r2SCAN+D3(BJ)-ATM predicts that a neutral vacancy on the F sublattice (site 3 of 4) in F13 K1 Sb4 (I-4) (supercell of 36 atoms) has a net spin magnetic moment per cell of 1 Bohr magnetons and a maximum local spin moment of 0.137 Bohr magnetons. r2SCAN meta-GGA gives a neutral vacancy on the Mn sublattice in C2 Mg1 Mn1 O6 (R-3) (supercell of 40 atoms) a net spin magnetic moment per cell of 13 Bohr magnetons and a maximum local spin moment of 4.332 Bohr magnetons.